DFT results

r2SCAN+U, harmonic gives TaVO5 [P21/c] (element: V) a single-axis r.m.s. atomic displacement √⟨u²⟩ of V at T = 298 K (r2SCAN with Hubbard U) of 0.071 Å. DFT (r2SCAN) predicts that Ba3Ti3O6(BO3)2 [P-62m, hexagonal] has a frequency of the highest optical mode at q = 0 neglecting LO–TO splitting of 1326 1/cm.